DFT results

Compound  Symmetry  Functional  Remark  ΔH_f [eV atom⁻¹]
CdSr2O3  C2/c  PBEsol+D3(BJ)  doubtful: it includes the strain energy of another functional's geometry  -2.45
MnCo6  C2/m, #12  HSE06 hybrid DFT  doubtful: it includes the strain energy of another functional's geometry  -0.01